Computed values

ordinary Si-Si bond close to the interface of SiO$_2$ with Si$_{0.75}$Ge$_{0.25}$(001) coherently strained to Si, 1.6 Å into the Si0.75Ge0.25 from interface 1, total charge 0, reaction: Si-Si + NH3 → Si-NH2 + H-Si by r2SCAN meta-GGA (remark: one path at one site in one model; the start differs between HSE06 and r2SCAN; not checked against measurements) → energy of the initial state with respect to the neutral site plus free NH$_3$ 0.34 eV
model 2 of the a-SiO$_2$/a-InGaZnO$_4$ interface with a nearby oxygen vacancy, 5.4 Å into the amorphous SiO2 from interface 1, total charge 0, reaction: Si-Si + NH3 → Si-NH2 + H-Si by r2SCAN+rVV10 (remark: one path at one site in one model; not checked against measurements) → energy of the initial state with respect to the neutral site plus free NH$_3$ -0.75 eV, energy at the top of the minimum-energy path relative to the unreacted neutral site and isolated NH$_3$ 1.76 eV, FS energy referenced to the separated reactants, neutral site and gas-phase NH$_3$ -0.20 eV
regular gallium-oxygen bond near the interface of amorphous HfO$_2$ on amorphous InGa$_3$Zn$_2$O$_8$, 2.2 Å into the amorphous InGa3Zn2O8 from interface 1, total charge 0, reaction: Ga-O + NH3 → Ga-NH2 + H-O by HSE06 hybrid DFT (remark: one path at one site in one model; an end point may not be fully relaxed; not checked against measurements) → energy of the initial state with respect to the neutral site plus free NH$_3$ 0.56 eV
near-interface O vacancy in HfO$_2$/SiO$_2$/strained Si$_{0.75}$Ge$_{0.25}$(001) (in-plane lattice constant of Si), 0.3 Å into the Si0.75Ge0.25 from interface 1, the upper (001) face of Si0.75Ge0.25 against SiO2, total charge 0, reaction: Si-Si + NH3 → Si-NH2 + H-Si by r2SCAN+rVV10 (remark: one path at one site in one model; not checked against measurements) → energy of the initial state with respect to the neutral site plus free NH$_3$ -2.12 eV, energy at the top of the minimum-energy path relative to the unreacted neutral site and isolated NH$_3$ 1.64 eV, FS energy referenced to the separated reactants, neutral site and gas-phase NH$_3$ 0.30 eV
regular C-C bond site near the 4H-SiC/SiO$_2$ interface (polar (0001)/(000-1) faces, model 4), 1.1 Å into the 4H-SiC from interface 1, the Si face, (0001), of 4H-SiC against SiO2, total charge 0, reaction: C-C + NH3 → C-NH2 + H-C by r2SCAN meta-GGA (remark: one path at one site in one model; not checked against measurements) → energy of the initial state with respect to the neutral site plus free NH$_3$ 0.48 eV, energy at the top of the minimum-energy path relative to the unreacted neutral site and isolated NH$_3$ 3.62 eV, FS energy referenced to the separated reactants, neutral site and gas-phase NH$_3$ 1.81 eV
near-interfacial oxygen vacancy in the Si$_4$O$_5$N$_2$/Si(001) system, 0.3 Å into the amorphous Si4O5N2 from interface 1, total charge 0, reaction: Si-Si + NH3 → Si-NH2 + H-Si by r2SCAN meta-GGA (remark: one path at one site in one model; an end point may not be fully relaxed; not checked against measurements) → energy of the initial state with respect to the neutral site plus free NH$_3$ -0.21 eV, FS energy referenced to the separated reactants, neutral site and gas-phase NH$_3$ -0.91 eV